Simulation summary

hybrid DFT (HSE06) run on half-Heusler LuPdSb (F-43m) finished: calculated Eg^dir = 1.17 eV
HSE06+D3 run on Pb2LaO3I (P4/nmm) finished: calculated Eg^dir = 2.43 eV, ρ_calc = 8.14 g cm⁻³, energy relative to competing phases = 33 meV/atom
hybrid DFT (HSE06) run on La2O2Te (lanthanum oxytelluride) (I4/mmm) finished: calculated Eg^dir = 3.06 eV
hybrid DFT (HSE06) run on K2ThS3 (C2/m) finished: calculated Eg^dir = 3.96 eV